Computed values

We ran r2SCAN on HSE06 geometries on the point defect Y$_\text{Hf}$ in HfO$_2$ (hafnium(IV) oxide) (Pca2$_1$, #29) (charge 0, spin 1/2, about C1 symmetry, nucleus: Hf with 7 O at 2.05 to 2.20 Å, 3.18 Å from the atom with the most spin) (remark: a lower, rearranged state exists; the defect's images may have set the spin's place; the electron may be partly the host's own; the isotropic part lacks core polarization) and found that its A$_{iso}$(¹⁷⁷Hf) is -7.48 MHz and its dipolar ¹⁷⁷Hf hyperfine coupling constant T (A∥ = a$_{iso}$ + 2T) is -0.23 MHz.